Simulation summary

Task: estimate the LAK ΔSCF on r2SCAN geometries result for a Hf atom (bonded to 7 O at 2.06 to 2.34 Å and 1 N at 2.75 Å; bonded to the added N; 3.4 Å into the amorphous HfO2 from the electrode's outer plane) at N on O's site (2.1 Å into the amorphous HfO2 from the electrode's outer plane) in a stack of a-HfO<sub>2</sub> between two TiN(001) contacts (5.2 extra O/nm²) (remark: atoms' shifts narrowly missed their lab check; one small model of the interface; the stack has a lower, rebuilt form; the oxide's binding energies are probably too high).
Answer: difference of the Hf 4f binding energy from that of gaseous HfF4 (the solid's counted from the Fermi level, and the gas's from the vacuum level) -8.11 eV